MgScPt (space group No. 157), Mg-site Ag, sublattice concentration 1/9 by DFT-HSE06 -> density of states N(E) averaged over approximately E_F ± 0.4 eV 0.567 states/eV per atom
MnWO4 (space group No. 2), neutral vacancy on the W sublattice, 36-atom supercell by DFT-r2SCAN -> density of states N(E) averaged over approximately E_F ± 0.4 eV 0.085 states/eV per atom, spin polarization near the Fermi level 79.42 %, net μ_spin per cell 2 μ_B, highest spin magnetic moment among all atomic sites 4.406 μ_B
Ca3MgN (space group No. 221) by DFT-HSE06 -> density of states N(E) averaged over approximately E_F ± 0.4 eV 0.500 states/eV per atom
Mg4RhGa (space group No. 140) by DFT-PBEsol -> density of states N(E) averaged over approximately E_F ± 0.4 eV 0.386 states/eV per atom
SrTcO3 (space group No. 74) by HSE12s (remark: doubtful: the cells may be in different spin or electronic states, so their differences needn't come from the stated change) -> density of states N(E) averaged over approximately E_F ± 0.4 eV 0.355 states/eV per atom
BaMg2PtSi (space group No. 107), neutral vacancy on the Pt sublattice, 25-atom supercell by DFT-PBEsol (remark: doubtful: the average over energy may be far from the value at the Fermi level itself, and can even change the other way) -> density of states N(E) averaged over approximately E_F ± 0.4 eV 0.439 states/eV per atom
Cu3AsTe4 (space group No. 42) by DFT-PBEsol -> density of states N(E) averaged over approximately E_F ± 0.4 eV 0.423 states/eV per atom
L12 Fe3Pt (space group No. 221), Pt-site Co, sublattice concentration 1/8 by DFT-PBEsol -> density of states N(E) averaged over approximately E_F ± 0.4 eV 1.279 states/eV per atom, spin polarization near the Fermi level -25.21 %, net μ_spin per cell 65.62 μ_B, highest spin magnetic moment among all atomic sites 2.608 μ_B
Mg3Si2 (space group No. 127), neutral interstitial Kr atom, 40-atom supercell by DFT-HSE06 -> density of states N(E) averaged over approximately E_F ± 0.4 eV 0.244 states/eV per atom
Ba2Nb13ZnO18 (space group No. 42) by BEEF-vdW -> density of states N(E) averaged over approximately E_F ± 0.4 eV 0.311 states/eV per atom
TaNbC2 (space group R-3m), N substituting for C (next to 6 Ta), 25% N by TPSS -> density of states N(E) averaged over approximately E_F ± 0.4 eV 0.332 states/eV per atom
TiTa2Fe3 (space group No. 123), Fe-site Mn (14-fold site), sublattice concentration 1/12 by DFT-r2SCAN (remark: doubtful) -> density of states N(E) averaged over approximately E_F ± 0.4 eV 0.638 states/eV per atom, spin polarization near the Fermi level 42.77 %, net μ_spin per cell 7.054 μ_B, highest spin magnetic moment among all atomic sites 1.499 μ_B
WRh2 (space group No. 62) by WC -> density of states N(E) averaged over approximately E_F ± 0.4 eV 0.583 states/eV per atom
BaCaMgAu2 (space group No. 119), Mg-site Cd, sublattice concentration 1/5 by DFT-HSE06 -> density of states N(E) averaged over approximately E_F ± 0.4 eV 0.522 states/eV per atom
TaNbWMo (space group F-43m), neutral Ta vacancy, 32-atom cell by TPSS -> density of states N(E) averaged over approximately E_F ± 0.4 eV 0.769 states/eV per atom
1T-HfTe2 (space group No. 164), Hf-site W, sublattice concentration 1/9 by rev-vdW-DF2 -> density of states N(E) averaged over approximately E_F ± 0.4 eV 0.403 states/eV per atom
Au5Al2 (space group No. 2), Al-site Sn, sublattice concentration 1/8 by rMS-RPBEl -> density of states N(E) averaged over approximately E_F ± 0.4 eV 0.258 states/eV per atom
La5TaNbO12 (space group No. 5) by DFT-PBEsol -> density of states N(E) averaged over approximately E_F ± 0.4 eV 0.102 states/eV per atom, formation energy referenced to the C2/m phases of La5Nb2O12 and La5Ta2O12 -2.062 meV atom⁻¹
A15 Cr3Rh by r²SCAN+SOC -> density of states N(E) averaged over approximately E_F ± 0.4 eV 1.377 states/eV per atom
UWB4 (space group Cmmm), Sr substituting for U, 1 in 4 by DFT (LDA) -> density of states N(E) averaged over approximately E_F ± 0.4 eV 0.746 states/eV per atom, spin polarization near the Fermi level 13.44 %, highest spin magnetic moment among all atomic sites 0.461 μ_B
Sc2In2S (space group No. 166), neutral In-on-Sc antisite defect, 35-atom supercell by DFT-HSE06 -> density of states N(E) averaged over approximately E_F ± 0.4 eV 0.445 states/eV per atom
VRuRh4 (space group No. 10) by DFT-r2SCAN -> density of states N(E) averaged over approximately E_F ± 0.4 eV 0.981 states/eV per atom, G_VRH 153.9 GPa, E_Hill 390.1 GPa, VRH Poisson's ratio 0.267, polycrystalline longitudinal sound velocity 6.484 km/s, polycrystalline transverse sound velocity 3.655 km/s
Pd13Ag3 (space group Amm2), neutral Pd vacancy (site 4 of 7), 32-atom cell by DFT-r2SCAN -> density of states N(E) averaged over approximately E_F ± 0.4 eV 1.261 states/eV per atom
SnGe2 (space group No. 8), Ge-site Sb (site 6 of 8), sublattice concentration 1/24 by DFT-r2SCAN -> density of states N(E) averaged over approximately E_F ± 0.4 eV 0.173 states/eV per atom
Mg2Ag3Cd3 (space group No. 187) by DFT-PBEsol (remark: doubtful) -> density of states N(E) averaged over approximately E_F ± 0.4 eV 0.279 states/eV per atom
PtNiCu2 (space group I4/mmm), Co substituting for Ni, 1 in 8 by DFT-PBEsol -> density of states N(E) averaged over approximately E_F ± 0.4 eV 1.265 states/eV per atom, highest spin magnetic moment among all atomic sites 1.828 μ_B
Ag5BiTe6 (space group No. 12), neutral Te-on-Ag antisite defect (site 1 of 3), 36-atom supercell by DFT-r2SCAN -> density of states N(E) averaged over approximately E_F ± 0.4 eV 0.492 states/eV per atom
Ba2PtPd3Ga4 (space group C222), Li substituting for Ga (site 2 of 3), 1 in 12 by DFT (LDA) -> density of states N(E) averaged over approximately E_F ± 0.4 eV 0.513 states/eV per atom
NbWCrMn (space group F-43m), neutral Mn vacancy, 32-atom cell by SOGGA -> density of states N(E) averaged over approximately E_F ± 0.4 eV 0.582 states/eV per atom
GaB5P6 (space group No. 156) by DFT-HSE06 -> density of states N(E) averaged over approximately E_F ± 0.4 eV 0.045 states/eV per atom, G_VRH 130.2 GPa, E_Hill 302.5 GPa, stiffness matrix element C11 326.1 GPa, stiffness matrix element C12 66.15 GPa, stiffness matrix element C13 32.86 GPa
TiAl3-type VPd3, Pd-site Au (site 1 of 2), sublattice concentration 1/24 by EV93 -> density of states N(E) averaged over approximately E_F ± 0.4 eV 0.832 states/eV per atom, spin polarization near the Fermi level 35.24 %, highest spin magnetic moment among all atomic sites 0.882 μ_B
Mg2ScTi3S8 (space group No. 166), S-site Se (next to 1 Mg and 3 Ti), sublattice concentration 1/16 by DFT-r2SCAN (remark: doubtful: the average over energy may be far from the value at the Fermi level itself, and can even change the other way) -> density of states N(E) averaged over approximately E_F ± 0.4 eV 0.638 states/eV per atom